DFT results

We ran HSE06 on a (10-10)-oriented hexagonal antiperovskite Ba3SbN surface in P63/mmc (terminated by Sb over Ba, from the bulk band edges) and found that its conduction band minimum below the vacuum level is 1.94 eV.
We ran HSE06 on substitutional Mg on the Y site in orthorhombic yttrium(III) fluoride (remark: further charges may be stable) and found that its 300 K emission peak width (FWHM) for capture of a CBM electron by the 0 charge state is 1.09 eV.
When Bi on Si's site in alpha-quartz SiO2 in P3221 (in the growth that favours it most) is calculated with r²SCAN with HSE06 band edges, the formation energy (EF = Eg/2) is 2.92 eV.
We ran HSE06 on a configurationally random alloy of GaSb1−xPx (x = 0.756) in F-43m and found that its calculated SOC-corrected band gap is 1.71 eV, its calculated Eg^dir is 1.91 eV, its calculated Eg bowing factor is 1.23 eV and its bowing parameter b (with SOC) is 1.39 eV.